Simulation summary

With HSE06, we obtain for MnRe2FeB4 (Pm) an electronic density of states near the Fermi level (within about 0.4 eV) of 0.293 states/eV per atom, a spin polarization near the Fermi level of -10.71 % and a largest atomic spin magnetic moment of 3.462 μB.

Calculations on BaCu3O4 (Cmmm) (+3% [001] uniaxial strain) with CHGNet 0.3.0 (machine-learned potential) yield a lowest ω_opt(Γ) (< 0 if imaginary) of 29.85 cm^-1.

With BLYP, we obtain for PbCd3Se2Te2 (Amm2) a mh* (harmonic average over directions) of 0.713 m0.

With PBEsol, we obtain for CoNiAs (P-62m) a ΔEf of -0.22 eV per atom.